Simulation summary

Q: What does transition-state theory on rev-vdW-DF2//r2SCAN+rVV10 give for the reaction Si-H* + BCl3 → Si-BCl2* + HCl (ligand exchange on a hydrogen-ended surface) on Si(100)-(2×1), with one H on each dimer atom (1.18 nm² cell) (remark: not checked against measurements)?
A: The log10(rate/s⁻¹) per free site from the gas at 1 Torr, 100 °C is -13.4, the log10(rate/s⁻¹) per free site from the gas at 1 Torr, 200 °C is -10.1, the log10(rate/s⁻¹) per free site from the gas at 1 Torr, 300 °C is -8.0, the log10(rate/s⁻¹) per free site from the gas at 1 Torr, 400 °C is -6.4, the log10 k$_{ads}$→TS (k in s⁻¹) at 100 °C is -5.7 and the log10 k$_{ads}$→TS (k in s⁻¹) at 200 °C is -1.9.